Calculated properties

compound, symmetry, system, functional, remark, specific surface energy [J m-2]
(10-10) hexagonal Ca2VIr3 surface, P6_3/mmc, t_film = 14.2 Å, r²SCAN+SOC, doubtful: it includes the strain energy of another functional's geometry, 1.61
(010) orthorhombic HfNb2IrO8 surface, Cmmm, t_film = 10.2 Å, r2SCAN, -, 0.82
Sn2BiSbTe5, Cm, "(010) surface, 6.2 Å film", r2SCAN, -, 0.12
(001) γ-lithium iron dioxide surface, -, t_film = 6.1 Å, r²SCAN+rVV10, doubtful: it includes the strain energy of another functional's geometry, 1.14
(010) monoclinic ordered Ta0.25Nb0.75As0.5P0.5 surface, Cm, t_film = 8.4 Å, r2SCAN, -, 2.61
(11-20) trigonal PdAuCuSn2 surface, P3m1, t_film = 4.4 Å, AM05, doubtful: it includes the strain energy of another functional's geometry, 0.88
Ti2NiAs, P21/m, "(010) surface, 7.1 Å film", MACE-MPA-0 (machine-learned potential), -, 1.70
(010) orthorhombic BeZn2S3 surface, Imm2, t_film = 16.5 Å, PBEsol, -, 0.57
(001) orthorhombic Sc2ZrN3 surface, Immm, t_film = 19.1 Å, SevenNet-l3i5 (machine-learned potential), -, 1.97
(11-20) trigonal Zn2Al3 surface, P-3m1, t_film = 9.8 Å, rMS-RPBEl, doubtful: it includes the strain energy of another functional's geometry, 0.91
(11-20) rhombohedral LuTlS2 surface, R-3m, t_film = 3.9 Å, PBEsol, -, 0.54
BiO2, C2/c, "(001) surface, 11.9 Å film", r2SCAN, -, 1.28